Calculated properties

Q: What does PBEsol give for Cd2Zr3O8 [C2/m, #12] (+1.5% equibiaxial strain in (010), other strain components zero)?
A: The energy relative to the unstrained structure is 4.656 meV atom⁻¹ and the average in-plane stress (tensile positive) is 3.793 GPa.

Task: estimate the PBEsol result for B5AlP5As [P3m1] (-3% uniaxial strain along [11-20]).
Answer: computed electronic band gap 0.00 eV

Q: What does HSE06 give for CuFeBr2I2 [P1, #1] (biaxial ε∥ = +1%, (001) plane)?
A: The total magnetic moment per atom is 0.00 μB/atom.

Task: estimate the r2SCAN+rVV10 result for MnFe [Pm-3m, #221].
Answer: computed electronic band gap 0.00 eV

Task: estimate the HISS result for SrCd5 [F-43m, #216].
Answer: computed electronic band gap 0.00 eV

Q: What does SCAN+rVV10 give for Sr3Hf2S7 [I4/mmm, #139] (constrained to the Ba3Hf2S7 lattice)?
A: The me* is 0.27 m_e.

Task: estimate the HSE06 result for HfTiZr2O2 [P1, #1] (at 1.5 GPa).
Answer: computed electronic band gap 0.00 eV

Task: estimate the LDA result for HfCl4 [P2/c, #13] (remark: doubtful).
Answer: mh* (harmonic average over directions) 1.677 m_e

Q: What does PBEsol+DMFT give for VPtGa [Cmcm, #63] (-4.5% uniaxial strain parallel to [010])?
A: The computed electronic band gap is 0.00 eV.

Q: What does HSE06 give for W4MoGe3 [I4/mcm, #140] (constrained to the Nb4MoGe3 lattice)?
A: The electronic density of states near the Fermi level (within about 0.4 eV) is 0.496 states/eV per atom.

Q: What does PBEsol give for CrNi3 [Pmmm, #47]?
A: The electronic density of states near the Fermi level (within about 0.2 eV) is 1.309 states/eV per atom, the mean Fermi velocity ⟨vF⟩ is 2.425 10⁵ m/s, the spin polarisation near the Fermi level is 7.08 %, the Voigt–Reuss–Hill shear modulus is 116.3 GPa, the Hill-averaged Young's modulus is 301.2 GPa and the maximum local spin moment is 0.300 Bohr magnetons.

Q: What does r2SCAN give for Mg3S2Se [Imm2]?
A: The ΔE vs. Cc order is 0.215 meV atom⁻¹.